Within r2SCAN, interstitial silver diffusion in wurtzite BeO in P6_3mc (path: the lowest for long-range travel within one plane, charge 0) (remark: not checked against measurements) is found to have a migration barrier E_m of 1.60 eV.
diffusion of the pair of substitutional Mg and a vacancy on Si sites along the (110) twin boundary in MnP-type NiSi was studied in RPBE (remark: not checked against measurements), where its ΔE_m ([001]) equals 1.74 eV, its ΔE_m ([1-10]) equals 1.74 eV, its lowest-direction migration energy relative to bulk equals 0.50 eV and its migration barrier in the easiest direction minus the bulk's, plus the segregation energy equals -0.60 eV.
Mg migration by the vacancy mechanism in Pd2Si in P-62m (on Pd's site, paired with a vacancy of Pd) was studied in RPBE on r²SCAN geometries (remark: not checked against measurements; the whole cell distorts, so it may depend on the cell's size; activation energies built on it missed their lab check), where its in-plane migration barrier, (001) plane equals 1.07 eV, its upper limit on the migration energy for diffusion in all three dimensions equals 1.36 eV and its E_saddle,max (solute hops) − E_min (solute–vacancy pair) equals 0.42 eV.
Within r2SCAN, interstitial germanium diffusion in Ti2CN in I4_1/amd (ordered alloy) (remark: not checked against measurements) is found to have a migration barrier E_m (∥ [100]) of 1.98 eV, an in-plane migration barrier, (001) plane of 2.92 eV, an E_m (3D) of 3.12 eV, a transition-state solution energy of Ge, highest saddle, vs. elemental bulk Ge of 11.00 eV, an energy cost of the true interstitial over the most stable form, where it replaces a host atom on its site of 1.25 eV and a diffusion barrier between interstitial sites, excluding paths that rest on a host atom's site of 0.73 eV.
Within RPBE on r²SCAN geometries, vacancy-mediated migration of lanthanum in Nb in Im-3m (substitutional on the Nb site, paired with V_Nb) (remark: not checked against measurements) is found to have an E_m (3D) of 1.38 eV, an E_saddle,max (solute hops) − E_min (solute–vacancy pair) of 1.38 eV and an E_b(solute–vacancy), with E_b > 0 for attraction of 1.28 eV.
Bi migration by the vacancy mechanism in IrSi in Pnma (on Si's site, paired with a vacancy of Si, axes b < a < c) was studied in optB86b-vdW on r²SCAN geometries (remark: not checked against measurements; an upper bound; activation energies built on it missed their lab check), where its migration barrier E_m (∥ [010]) equals 1.55 eV, its upper limit on the migration energy for diffusion in all three dimensions equals 3.18 eV and its E_saddle,max (solute hops) − E_min (solute–vacancy pair) equals 1.02 eV.
Within PBEsol on r²SCAN geometries, vacancy-mediated migration of beryllium in Al3Sc in Pm-3m (substitutional on the Al site, paired with V_Al) (remark: not checked against measurements; activation energies built on it missed their lab check) is found to have an E_m (3D) of 1.05 eV and an E_saddle,max (solute hops) − E_min (solute–vacancy pair) of 1.03 eV.
Within r2SCAN, interstitial gallium diffusion in Mo2C in Pbcn (axes a < c < b) (remark: not checked against measurements) is found to have a migration barrier E_m (∥ [001]) of 1.36 eV, an E_m (3D) of 2.11 eV and a transition-state solution energy of Ga, highest saddle, vs. elemental bulk Ga of 5.90 eV.